DFT results

| Formula | System | Theory | Remark | Infrared intensity gained (per cell, as that of one line of the same height) [km/mol] |
|---|---|---|---|---|
| Si(001)-2×1 with all other surface sites capped by H | gain peak (mostly the C-H stretch of CH bonded to C and Si) in the infrared difference spectrum (after less before, reacting groups only, field normal to the surface, 20 cm-1 line width) of the step C2H2(g) → C2H2* (at the two atoms of one dimer (bare Si and bare Si)), cell covering 2.4 square nanometres | r²SCAN+rVV10 | not checked against measurements; the product may have lower forms | 16 |
| α-cristobalite SiO2(101) with 4.9 single silanols per nm² | gain peak (mostly the O-H stretch of hydrogen-bonded OH bonded to Si; the higher in wavenumber of 2 such) in the infrared difference spectrum (after less before, reacting groups only, field normal to the surface, 20 cm-1 line width) of the step O-SiMe3* + ZrCp(NMe2)3 → O-Zr(C5H5)(NMe2)2* + SiMe3(NMe2) (earlier: SiMe3(NMe2) binds at O-H and loses NMe2 as HNMe2), 1.6 nm² cell | r²SCAN+rVV10 | not checked against measurements; the product may have lower forms | 17 |
| β-Si3N4(0001) with 6.0 NH2/nm² and 6.0 NH/nm² | gain peak (mostly the N-H stretch of hydrogen-bonded NH2 bonded to Hf and Si) in the infrared difference spectrum (after less before, reacting groups only, field normal to the surface, 20 cm-1 line width) of the step N-HfCl(NH2)2* + NH3 → N-Hf(NH2)3* + HCl (earlier: HfCl4 binds at N-H and loses Cl as HCl, then NH3 replaces the grafted group's Cl with NH2, releasing HCl (twice)), cell covering 1.5 square nanometres | r²SCAN+rVV10 | not checked against measurements; the product may have lower forms | 10 |
| pristine Ir(111) | gain peak (mostly the antisymmetric C-H stretch of CH2 bonded to two C) in the infrared difference spectrum (after less before, reacting groups only, field normal to the surface, 20 cm-1 line width) of the step Ru(EtCp)2 → C14H17Ru* + H* (Ru(EtCp)2 dissociates at a C-H bond of an ethyl's CH3), cell covering 1.0 square nanometres | r²SCAN+rVV10 | not checked against measurements; the product may have lower forms | 4.4 |
| bare MgO(100) surface | gain peak (mostly the umbrella of CH3 bonded to Si) in the infrared difference spectrum (after less before, reacting groups only, field normal to the surface, 20 cm-1 line width) of the step SiMe3(NMe2) → SiMe3* + NMe2*, cell covering 1.4 square nanometres | r²SCAN+rVV10 | not checked against measurements; the product may have lower forms | 15 |
| hydroxylated α-Al2O3(0001), with 15.3 bridging OH per nm² | gain peak (mostly the O-H stretch of hydrogen-bonded OH bonded to two Al) in the infrared difference spectrum (after less before, reacting groups only, field normal to the surface, 20 cm-1 line width) of the step Ru(dmbd)(CO)3 → Ru(dmbd)(CO)2* + CO (dmbd = 2,3-dimethylbutadiene), 1.4 nm² cell | r²SCAN+rVV10 | not checked against measurements; the product may have lower forms | 88 |
| 4H-SiC(0001) with 1 ML of OH atop the surface Si atoms | gain peak (mostly the O-H stretch of weakly hydrogen-bonded OH bonded to Si) in the infrared difference spectrum (after less before, reacting groups only, field normal to the surface, 20 cm-1 line width) of the step O-H* + HfCl4 → O-HfCl3* + HCl, cell covering 1.0 square nanometres | r²SCAN+rVV10 | not checked against measurements; an idealized termination; the product may have lower forms | 23 |
| pristine W(110) | gain peak (mostly the antisymmetric C-H stretch of CH3 bonded to C) in the infrared difference spectrum (after less before, reacting groups only, field normal to the surface, 20 cm-1 line width) of the step EtSH → SEt* + H* (EtSH dissociates at a bond to H), cell covering 1.1 square nanometres | r²SCAN+rVV10 | not checked against measurements; the product may have lower forms | 6.2 |